{"compound": "tetragonal ZrTiPt2Si2", "space_group": "P-4m2", "system": "biaxially strained by -3% in the (001) plane", "method": "PET-OMAD-S (machine-learned potential)", "frequency of the lowest Γ-point optical mode (negative values denote imaginary frequencies) [1/cm]": 100.7}
{"compound": "orthorhombic Ga2BN2P", "space_group": "Imm2", "method": "PBEsol on HSE06 bands + SOC", "directionally averaged electron mobility at 300 K [cm²/(V s)]": 459.2, "μp at 300 K (isotropic average) [cm²/(V s)]": 205.0}